Computed values

Within r²SCAN, C diffusion along the Σ7 (111) twist grain boundary in fcc Cu (remark: this method missed its lab check) is found to have an activation energy for migration of interstitial C along [3-2-1] of 0.78 eV and an activation energy for migration of interstitial C along [14-5] of 0.78 eV.